First-principles data

MgLaCuGa2 in I-4m2, Pb_{Mg}, substitution level 1/5 by PET-OMat-S (machine-learned potential) => substitutional energy 0.15 eV
Sc5Ge3 in P63/mcm, Na substituting for Sc (15-fold site), 1 in 20 by vdW-DF-C09 (remark: doubtful: it includes the strain energy of another functional's geometry) => substitutional energy 2.06 eV
RbKSr2I6 in R3, Se_{I} (site 1 of 2), substitution level 1/18 by GGA-PBEsol => substitutional energy 2.37 eV
Hf5GaSb3 in P63/mcm, Sn_{Sb}, substitution level 1/12 by MACE-MPA-0 (machine-learned potential) => substitutional energy 0.17 eV
β-SeO2 in Pmc21, H substituting for O (site 3 of 3), 1 in 16 by rVV10 => substitutional energy 2.29 eV
ScCu5 in P6/mmm, Zn_{Cu} (6-fold site), substitution level 1/30 by HSE06 => substitutional energy -0.20 eV
La3Co3Sb in P63/m, Bi_{Sb}, substitution level 1/4 by HSE06 (remark: doubtful: the cells may be in different spin or electronic states, so their differences needn't come from the stated change) => substitutional energy 0.16 eV
V5As3 in C2/c, Ge_{As} (next to 2 As and 8 V), substitution level 1/12 by SevenNet-0 (machine-learned potential) => substitutional energy -0.38 eV
tetragonal CaCl2, Na_{Ca}, substitution level 1/8 by GGA-PBEsol => substitutional energy 4.83 eV
HfIrPtNi in Pmmm, Ga_{Pt}, substitution level 1/8 by GGA-PBEsol => substitutional energy 0.17 eV
Ba2LaRuO6 in R-3, Y_{Ba}, substitution level 1/6 by HSE06 (remark: not the ground state; doubtful: it includes the strain energy of another functional's geometry) => substitutional energy -1.06 eV
Ba5SnGe2 in Fmmm, Ca_{Ba} (14-fold site), substitution level 1/20 by HSE06 => substitutional energy -0.05 eV
Zr3GeO8 in I-42m, Fe_{Ge}, substitution level 1/4 by r²SCAN+rVV10 => substitutional energy 2.42 eV
Ru5CuAl6 in C2/m, Pb_{Al} (next to 6 Al, 2 Cu and 6 Ru), substitution level 1/12 by AM05 (remark: doubtful: it includes the strain energy of another functional's geometry) => substitutional energy 2.81 eV
MgY2Te4 in I41/amd, Se_{Te}, substitution level 1/16 by vdW-DF-C09 (remark: doubtful: it includes the strain energy of another functional's geometry) => substitutional energy -0.85 eV
L12 TiIr3 in Pm-3m, In substituting for Ir, 1 in 24 by vdW-DF (remark: doubtful: it includes the strain energy of another functional's geometry) => substitutional energy 1.01 eV